a-SiO2 surface at a coverage of 4.1 OH/nm², loss peak (mostly the bend of OH bonded to Si) in the infrared difference spectrum (after less before, reacting groups only, field normal to the surface, 20 cm-1 line width) of the step (O)2Hf(NEtMe)2* + H2O → (O)2Hf(NEtMe)(OH)* + HNEtMe (earlier: Hf(NEtMe)4 binds at O-H and loses NEtMe as HNEtMe, then the grafted group loses NEtMe as HNEtMe to another O-H), 1.5 nm² per periodic cell / r²SCAN+rVV10 (remark: such values missed their lab check in r2SCAN+rVV10; one small patch, and a learned potential made the glass; the product may have lower forms) / harmonic wavenumber: 1090 cm-1